{"formula": "RP-type layered perovskite Ca3Ti2O7", "case": "stress-free, space group Cmc21, the ideal Ruddlesden-Popper cell's axes a ≤ b", "xc": "r2SCAN+rVV10", "remark": "this method missed its lab check; the cell is polar, so this may be a frozen ferroelectric's response", "wavenumber of the soft transverse optical phonon polarised along a [cm^-1]": 127, "soft-mode frequency along the b axis [cm^-1]": 127, "wavenumber of the soft transverse optical phonon polarised along c [cm^-1]": 217, "soft-mode fraction of the ionic dielectric constant along a": 0.28, "ratio of the soft-mode dielectric strength to the ionic permittivity along b": 0.28, "soft-mode fraction of the ionic dielectric constant along c": 0.24}
{"formula": "Lu-substituted anatase TiO2 with 2 Lu on the Ti sublattice and 1 vacancy on the O sublattice per 12 f.u.", "case": "lowest arrangement found, stress-free, space group P1, the ideal anatase cell's axes a ≤ b", "xc": "r2SCAN+rVV10", "remark": "this method missed its lab check", "wavenumber of the soft transverse optical phonon polarised along a [cm^-1]": 104, "soft-mode frequency along the b axis [cm^-1]": 129, "wavenumber of the soft transverse optical phonon polarised along c [cm^-1]": 369, "soft-mode fraction of the ionic dielectric constant along a": 0.14, "ratio of the soft-mode dielectric strength to the ionic permittivity along b": 0.11, "soft-mode fraction of the ionic dielectric constant along c": 0.21}
{"formula": "TiO2:Sr,F (rutile, 1 Sr_Ti + 2 F_O in 16 f.u.)", "case": "lowest arrangement found, stress-free, space group P1, the ideal rutile cell's axes a ≤ b", "xc": "r2SCAN+rVV10", "remark": "this method missed its lab check; the rutile cell can't hold a distortion that may lower it; undoped rutile TiO2 comes out much too soft", "wavenumber of the soft transverse optical phonon polarised along a [cm^-1]": 34, "soft-mode frequency along the b axis [cm^-1]": 34, "wavenumber of the soft transverse optical phonon polarised along c [cm^-1]": 75, "soft-mode fraction of the ionic dielectric constant along a": 0.77, "ratio of the soft-mode dielectric strength to the ionic permittivity along b": 0.80, "soft-mode fraction of the ionic dielectric constant along c": 0.39}
{"formula": "rutile TiO2/SnO2 (001) superlattice", "case": "3 and 1 cation planes in turn, stress-free, space group Imma, the ideal rutile cell's axes a ≤ b", "xc": "DFT (LDA)", "remark": "the same calculation in r2SCAN+rVV10 missed its lab check; undoped rutile TiO2 comes out much too soft", "wavenumber of the soft transverse optical phonon polarised along a [cm^-1]": 76, "soft-mode frequency along the b axis [cm^-1]": 76, "wavenumber of the soft transverse optical phonon polarised along c [cm^-1]": 85, "soft-mode fraction of the ionic dielectric constant along a": 0.66, "ratio of the soft-mode dielectric strength to the ionic permittivity along b": 0.66, "soft-mode fraction of the ionic dielectric constant along c": 0.64}
{"formula": "CaTiO3 in the perovskite structure with 2 La and 2 Al substituting for Ca and Ti, respectively, per 8 f.u.", "case": "one quasi-random cell, stress-free, space group P1, pseudocubic axes a ≤ b ≤ c", "xc": "DFT (LDA)", "remark": "the same calculation in r2SCAN+rVV10 missed its lab check; the perovskite cell's tilts and polarity may come from its cation order; the cell is polar, so this may be a frozen ferroelectric's response", "wavenumber of the soft transverse optical phonon polarised along a [cm^-1]": 97, "soft-mode frequency along the b axis [cm^-1]": 113, "wavenumber of the soft transverse optical phonon polarised along c [cm^-1]": 143, "soft-mode fraction of the ionic dielectric constant along a": 0.14, "ratio of the soft-mode dielectric strength to the ionic permittivity along b": 0.22, "soft-mode fraction of the ionic dielectric constant along c": 0.11}
{"formula": "a (100) superlattice of rutile TiO2 and SiO2", "case": "1 and 3 cation planes in turn, stress-free, space group P2/m, the ideal rutile cell's axes", "xc": "DFT-PBEsol", "remark": "the same calculation in r2SCAN+rVV10 missed its lab check; undoped rutile TiO2 comes out much too soft", "wavenumber of the soft transverse optical phonon polarised along a [cm^-1]": 296, "soft-mode frequency along the b axis [cm^-1]": 296, "wavenumber of the soft transverse optical phonon polarised along c [cm^-1]": 81, "soft-mode fraction of the ionic dielectric constant along a": 0.15, "ratio of the soft-mode dielectric strength to the ionic permittivity along b": 0.40, "soft-mode fraction of the ionic dielectric constant along c": 0.92}
{"formula": "RP-type layered perovskite Sr4Ti3O10", "case": "(001) film at 0% biaxial strain, space group Cmce, the ideal Ruddlesden-Popper cell's axes a ≤ b", "xc": "DFT (LDA)", "remark": "the same calculation in r2SCAN+rVV10 missed its lab check; r2SCAN+rVV10 missed a lab check of how strain shifts anatase's soft mode", "wavenumber of the soft transverse optical phonon polarised along a [cm^-1]": 73, "soft-mode frequency along the b axis [cm^-1]": 73, "wavenumber of the soft transverse optical phonon polarised along c [cm^-1]": 187, "soft-mode fraction of the ionic dielectric constant along a": 0.21, "ratio of the soft-mode dielectric strength to the ionic permittivity along b": 0.21, "soft-mode fraction of the ionic dielectric constant along c": 0.30}
{"formula": "perovskite-phase SrTiO3 with Ba occupying 3 of the Sr sites in 4 formula units", "case": "lowest arrangement found, (111) film at 0% biaxial strain, space group Pm, pseudocubic axes a ≤ b ≤ c", "xc": "r2SCAN+rVV10", "remark": "this method missed its lab check; for one orientation of the dopants; the cell is polar, so this may be a frozen ferroelectric's response; r2SCAN+rVV10 missed a lab check of how strain shifts anatase's soft mode; omits the quantum motion that keeps real SrTiO3 non-polar", "wavenumber of the soft transverse optical phonon polarised along a [cm^-1]": 133, "soft-mode frequency along the b axis [cm^-1]": 169, "wavenumber of the soft transverse optical phonon polarised along c [cm^-1]": 169, "soft-mode fraction of the ionic dielectric constant along a": 0.10, "ratio of the soft-mode dielectric strength to the ionic permittivity along b": 0.19, "soft-mode fraction of the ionic dielectric constant along c": 0.19}